Simulation summary

| formula | symmetry | theory | result |
|---|---|---|---|
| Mg6GaSn intermetallic | Amm2 | r2SCAN | real part ε_1 of the complex permittivity for 633 nm light -33; imaginary part of the dielectric function at 633 nm 22 |
| Au3InSb2 | I4/mmm | r2SCAN | electric field gradient V_zz at In 9.29 ×10²¹ V/m²; EFG asymmetry parameter η at the In site 0.00; absolute value of eQV_zz/h at the indium nucleus 173 MHz; frequency of the uppermost In NQR line 28.9 MHz; electric field gradient V_zz at Sb -10.3 ×10²¹ V/m²; EFG asymmetry parameter η at the Sb site 0.00 |